First-principles data

At the r²SCAN level, B incorporated interstitially at the interface of a commensurate heterostructure of tetragonal MoSi2(110) and N-terminated WC-type TaN(0001) (most stable site, one solute atom per 0.71 nm², matched at 4:9 surface cells, rotated by 0.1°, TaN strained by 2.8% and 2.5%) (remark: an idealized interface, with no sites tried inside the TaN) shows a shortest B–N interatomic distance involving the solute of 1.40 Å, a Bader charge of the B solute of 0.50 e and a Voronoi polyhedral volume of the B solute atom of 12.1 Å^3.